crystal, symmetry, case, theory, remark, result
WCl6_ad on the Si termination of tetragonal WSi2(112) already bearing Cl adatoms at an areal density of 6.4 nm⁻², -, cell cross-section 1.24 nm^2, rev-vdW-DF2, this method missed its lab check on clean surfaces; the surface itself rearranges; it may split as it lands; a ligand has nearly left the adsorbed molecule; an adsorbed state may be short-lived; the layer has a lower arrangement that the search missed; may include a further rebuilding of the surface, ΔE_ads relative to the clean surface (positive = weaker adsorption) 1.58 eV
Cl–Si(100)(2×1) with one Si–Cl bond per dimer atom, -, "surface Si atom (bonded to 3 Si, and to Si of the adsorbate; 1.9 Å below the adsorbate-free surface's top heavy atom) beside reacted SiCl2 (turned into Cl3Si (with Cl from the slab, on Si)), θ = 0.85 nm⁻²", r2SCAN on r2SCAN+rVV10 geometries, other products may be lower, "Si Bader charge (ground state) 0.07 e; Q_Bader of Si (final state, incl. core-hole charge) -1.42 e"
ZrN, #225, "Rh diffusion via vacancies, Zr-site substitutional–vacancy pair, vacancy also on the Zr site", r2SCAN, not checked against measurements, impurity–vacancy binding energy (positive if attractive) -0.07 eV
Ta(CH3O)4(NH2) adsorbed on N-terminated ε-TaN(10-11), -, -, r2SCAN+rVV10//rev-vdW-DF2, "the same calculation in rev-vdW-DF2 missed its lab check; a bond is so stretched that an adsorbate may be little more than its pieces; some starts fell apart, so it may be short-lived", "formation energy relative to Ta(s), CH4(g), H2O(g), NH3(g) and H2(g) -3.65 eV"
α-cristobalite SiO2(101) with 4.9 single silanols per nm², -, "band of the Si-O stretch of OH bonded to Si (mixed with the bend of OH bonded to Si; motion of the slab's own bonds; the lower in wavenumber of 2 such; 2 modes per cell) at the reacting site after the step O-HfBr3* + H2O → O-HfBr2(OH)* + HBr (earlier: HfBr4 binds at O-H and loses Br as HBr), 1.6 nm² cell", r2SCAN+rVV10, not checked against measurements; the product may have lower forms, infrared band strength per cell for out-of-plane polarisation 200 km/mol
SiO2/Si(001), -, Si atom (bonded to 3 Si at 2.28 to 2.33 Å; 2.7 Å from the defect's centre; 2.2 Å into the Si from the interface) at C on Si's site with added H (charge -1; 3.8 Å into the Si from the interface) in a stack, HSE06, one small model of the interface, Si IAO charge (ground state) -0.41 e
Si(111):H, -, "neutral S atom on Si's site, periodic surface cell, 1.15 nm²", HSE06-D3(BJ)//r2SCAN+rVV10, r2SCAN+rVV10 missed its lab check, "segregation energy from the eighth atomic layer to the second atomic layer (negative if favourable) 0.02 eV; energy change on moving the substituent from the eighth atomic layer to the third (negative if favourable) -0.02 eV; 8th-to-top-layer segregation energy including loss of the site's H as ½ H2(g), negative if favoured -1.31 eV"
C_i near the interface of nitrided SiO2 with polar-face 4H-SiC, -, "0.6 Å into the amorphous SiO2 from interface 2, the C face, (000-1), of 4H-SiC against nitrided SiO2, bonded to 1 C + 3 Si at charge +2, bonded to 1 C + 2 Si at charge -4", HISS, one site in one model; includes a wider rearrangement of the stack; the defect moves or rebonds away from this site; the same calculation in HSE06 missed its lab check, 0/-1 CTL referenced to the 4H-SiC VBM 3.50 eV
cristobalite-like GeSe2, #122, "Ni replacing Ge (Ni_Ge), Δμi = 0 for all elements, relative to the elemental phases", r2SCAN+rVV10 with HSE06 band edges, not checked against measurements, midgap formation energy 1.16 eV; defect charge state q (EF at midgap) -1 e
protolytic elimination of H2 from RuH2(PF3)4 + HCl to form RuHCl(PF3)4 in the gas phase, -, -, r2SCAN-D4//ωB97X-D3(BJ) (ωB97X-V for some structures), the same calculation in ωB97M-V missed its lab check on activation energies, 298 K activation enthalpy for the singlet channel measured from the separated-reactant asymptote 152.4 kJ mol⁻¹
substitutional Al on an Ga site with added F near the amorphous HfO2/amorphous InGaZnO4 interface, -, "z = 2.9 Å into amorphous InGaZnO4, with z = 0 at interface 1", HSE06, one site in one model; not checked against measurements, "passivation reaction energy at the midgap Fermi level of amorphous InGaZnO4, chemical potential set by F2 molecules (negative if exothermic) -1.69 eV; ΔE_pass for HF → passivated defect + 1/2 H2, EF at midgap of a-InGaZnO4 (negative = exothermic) 1.21 eV"
alpha-Al2O3, #167, "O-Si pair (O_i–Si_Al), charge -3, atom: Al with 6 O at 1.92 to 2.26 Å and 1 Si at 2.40 Å, 2.4 Å from the defect", r2SCAN ΔSCF, "such values missed their lab check, which had only other elements", "Al 2p XPS chemical shift relative to the defect-free host -1.35 eV; Al 2p BE shift due to initial-state effects, relative to the perfect lattice -0.97 eV; final-state relaxation contribution to the Al 2p BE shift from the perfect-lattice value -0.38 eV"